DFT results

formula  case  theory  remark  result
hydroxylated (001) face of monoclinic-phase HfO2 with bridge-bonded OH at an areal density of 7.6 nm⁻²  band of the O-H stretch of hydrogen-bonded OH bonded to two Hf (the lower in wavenumber of 2 such; one mode per cell) at the reacting site after the step O-H* + (O)2HfCl2* → (O)3HfCl* + HCl (earlier: HfCl4 binds at O-H and loses Cl as HCl, then the grafted group loses Cl as HCl to another O-H; one surface proton had also moved), 1.1 nm² per periodic cell  PBEsol  the product may have lower forms  mean length of the bonds involved in the stretch 1.036 Å
a-InGaZnO4 surface at a coverage of 6.9 OH/nm²  band of the symmetric C-H stretch of CH3 bonded to C (2 modes per cell) at the reacting site before the step O-SiH2(NEt2)* + H2O → O-SiH2(OH)* + HNEt2 (earlier: SiH2(NEt2)2 binds at O-H and loses NEt2 as HNEt2), 1.2 nm² per periodic cell  rev-vdW-DF2  one small patch, and a learned potential made the glass  mean length of the bonds involved in the stretch 1.102 Å
alpha-quartz SiO2(0001) carrying 9.7 geminal silanols per square nanometre  band of the Si-O stretch of OH bonded to Hf and Si (one mode per cell) at the reacting site after the step O-H* + HfCl4 → O-HfCl3* + HCl, 1.4 nm² per periodic cell  rev-vdW-DF2  the product may have lower forms  mean length of the bonds involved in the stretch 1.686 Å
bare Mo(110)  band of the symmetric Mo-Cl stretch of Cl bonded to three Mo (mixed with the symmetric W-Cl stretch of Cl bonded to Mo and W; one mode per cell) at the reacting site before the step WCl4* → WCl3* + Cl* (earlier: WCl5 dissociates at its bond to Cl), 1.1 nm² cell  r2SCAN+rVV10  -  mean length of the bonds involved in the stretch 2.493 Å; interatomic force constant along the bond axis, from the Cartesian Hessian 5.4 eV/Å²; contribution of the assigned motion to the band 69 %
clean InAs(110)  band of the C-H stretch of CH3 bonded to N (the lower in wavenumber of 2 such; one mode per cell) at the reacting site after the step SiMe3(NMe2) → SiMe3* + NMe2*, 1.6 nm² per periodic cell  r2SCAN+rVV10  the product may have lower forms  mean length of the bonds involved in the stretch 1.105 Å; interatomic force constant along the bond axis, from the Cartesian Hessian 26.2 eV/Å²
adsorbate-free Ir(111)  band of the antisymmetric C-H stretch of CH3 bonded to N (2 modes per cell) at the reacting site before the step SiMe3* → SiMe2* + Me* (earlier: SiMe3(NMe2) dissociates at its bond to NMe2), 1.0 nm² per periodic cell  r2SCAN+rVV10  -  mean length of the bonds involved in the stretch 1.096 Å; interatomic force constant along the bond axis, from the Cartesian Hessian 29.0 eV/Å²
Ru(0001)-(2×2)-O (hcp hollow, 1/4 ML)  band of the antisymmetric Ru-O stretch of O bonded to four Ru (the higher in wavenumber of 2 such; one mode per cell) at the reacting site after the step RuCp2 → Ru(C5H5)* + C5H5*, 1.0 nm² per periodic cell  rev-vdW-DF2  another conformer than in r2SCAN+rVV10; the product may have lower forms  mean length of the bonds involved in the stretch 2.037 Å
OH-terminated 4H-SiC(0001) (one OH per surface Si atom)  band of the O-H stretch of weakly hydrogen-bonded OH bonded to Hf and Si (one mode per cell) at the reacting site after the step O-H* + HfCl4 → O-HfCl3* + HCl, 1.0 nm² per periodic cell  r2SCAN+rVV10  an idealized termination; the product may have lower forms  mean length of the bonds involved in the stretch 0.976 Å; interatomic force constant along the bond axis, from the Cartesian Hessian 43.6 eV/Å²; dHB(H···O) 2.35 Å
β-Si3N4(10-10) covered with NH2 (4.5 nm⁻²) and NH (4.5 nm⁻²)  band of the Si-N stretch of NH2 bonded to Hf and Si (mixed with the wag of NH2 bonded to Si; 2 modes per cell) at the reacting site after the step N-H* + Hf(NMe2)4 → N-Hf(NMe2)3* + HNMe2, 1.3 nm² per periodic cell  r2SCAN+rVV10  the product may have lower forms  mean length of the bonds involved in the stretch 1.775 Å; interatomic force constant along the bond axis, from the Cartesian Hessian 14.6 eV/Å²; contribution of the assigned motion to the band 45 %
fully passivated Si(100)-2×1 with one NH2 on each dimer atom along one side of the row and one H on each along the other  band of the Hf-Cl stretch of Cl bonded to Hf (the lower in wavenumber of 2 such; one mode per cell) at the reacting site after the step N-H* + HfCl4 → N-HfCl3* + HCl, 1.2 nm² per periodic cell  rev-vdW-DF2  the product may have lower forms  mean length of the bonds involved in the stretch 2.417 Å
otherwise Cl-covered Ge(001)-2×1  band of the symmetric Si-H stretch of SiH3 bonded to Ge (one mode per cell) at the reacting site after the step SiH4(g) → SiH3* + H* (at the two atoms of one dimer (bare Ge and bare Ge)), 2.6 nm² cell  rev-vdW-DF2  the product may have lower forms  mean length of the bonds involved in the stretch 1.491 Å
bare Cu(110)  band of the symmetric Cu-N stretch of N bonded to two C and two Cu (mixed with the motion of the slab's own bonds; one mode per cell) at the reacting site after the step SiMe3(NMe2) → SiMe3* + NMe2*, 1.1 nm² cell  r2SCAN+rVV10  the product may have lower forms  mean length of the bonds involved in the stretch 1.974 Å; interatomic force constant along the bond axis, from the Cartesian Hessian 5.8 eV/Å²; contribution of the assigned motion to the band 38 %
fluorinated wurtzite ZnO(10-10), with 11.9 F per nm²  band of the antisymmetric Zn-O stretch of O bonded to four Zn (8 modes per cell), 1.3 nm² per periodic cell  PBEsol  -  mean length of the bonds involved in the stretch 1.965 Å
adsorbate-free Al(111)  band of the Al-C stretch of C bonded to Al and O (one mode per cell) at the reacting site after the step Mo(CO)6 → Mo(CO)5* + CO*, 1.1 nm² per periodic cell  PBEsol  the product may have lower forms  mean length of the bonds involved in the stretch 2.003 Å
hydroxylated α-Al2O3(0001), with 15.3 bridging OH per nm²  band of the O-H stretch of hydrogen-bonded OH bonded to two Al (the higher in wavenumber of 2 such; one mode per cell) at the reacting site before the step O-SiMe3* + AlMe3 → O-AlMe2* + SiMe4 (earlier: SiMe3(NMe2) binds at O-H and loses NMe2 as HNMe2), 1.4 nm² cell  r2SCAN+rVV10  -  mean length of the bonds involved in the stretch 0.956 Å; interatomic force constant along the bond axis, from the Cartesian Hessian 50.2 eV/Å²; dHB(H···C) 2.00 Å
TiN(111), with a full layer of F in the places of the next N  band of the symmetric Ti-F stretch of F bonded to three Ti (mixed with the motion of the slab's own bonds; the lower in wavenumber of 2 such; 11 modes per cell), 0.9 nm² cell  r2SCAN+rVV10  an idealized termination  mean length of the bonds involved in the stretch 2.129 Å; interatomic force constant along the bond axis, from the Cartesian Hessian 4.0 eV/Å²